Simulation summary

Task: estimate the Tersoff (force field) result for GeSi7 (R3) (-1% biaxial strain in the (0001) plane).
Answer: V/N 18.4 A^3/atom

Task: estimate the DFT (PBE) result for kesterite Cu₂ZnSnS₄ (+1.6% uniaxial strain along [001], other dimensions held).
Answer: mean distance to the closest neighbouring atom 2.357 Å, min. Zn–1NN distance 2.381 Å and d_max from Zn to its first coordination shell 2.381 Å

Task: estimate the DFT (r2SCAN) result for Ni2PdIn3 (Cmmm) (at 3 GPa).
Answer: d_max from Pd to its first coordination shell 2.729 Å and relative change in volume ΔV/V0 -2.422 %

Q: What does DFT (PBEsol) give for InGaAl2NAs3 (Amm2)?
A: The formation energy from the elements is -0.20 eV per atom.

Task: estimate the optB88-vdW result for TaSn₂Se₆ (P-3m1) (+3% biaxial strain in the (0001) plane, other dimensions held).
Answer: average DOS within approximately ±0.2 eV of the Fermi level 0.355 states/eV per atom, strain energy per atom 18.85 meV/atom and average in-plane normal stress (+ tensile, − compressive) 3.483 GPa

Task: estimate the AM05+U result for La₂TiBiO₆ (P4/mmm).
Answer: average DOS within approximately ±0.2 eV of the Fermi level 0.727 states/eV per atom, spin polarization near EF 70.05 % and maximum local spin moment 0.220 μB

Q: What does DFT (r2SCAN) give for Sc₄In₃N₇ (C2/m) (+2% uniaxial strain along [010]) (remark: without LO-TO splitting)?
A: The maximum zone-center phonon frequency (no LO-TO splitting) is 599 cm⁻¹.

Task: estimate the revPBE result for Ta4Co7Cu (C2/m).
Answer: average DOS within approximately ±0.4 eV of the Fermi level 1.447 states/eV per atom

Task: estimate the DFT (r2SCAN) result for BaCaFeH₆ (F-43m).
Answer: formation energy from the elements -0.51 eV per atom

Q: What does DFT (PBE) give for Hf₃CoPd₂Si₃ (P2₁/m)?
A: The maximum local spin moment is 0.000 μB.

Q: What does PW91 give for MnAg₃ (Cmmm) (remark: not the ground state)?
A: The net magnetic moment μ is 1.01 μB per atom.

Q: What does CHGNet 0.3.0 (machine-learned potential) give for ScNbO₄ (P-4m2)?
A: The V/N is 10.9 A^3/atom.